Computed values

When the gas-phase reaction NiBr → Ni + Br is calculated with PBE0-D3(BJ), the Ni-Br bond length to the leaving ligand in the reactant is 2.182 angstrom, the cumulative Wiberg-Mayer bond order of the leaving ligand to the remaining fragment is 0.78, the inverse compliance constant of the breaking bond is 206 N/m, the q_Bader(LG), reactant (LG = leaving group) is -0.49 e and the unrelaxed electronic dissociation energy is 334 kJ mol⁻¹.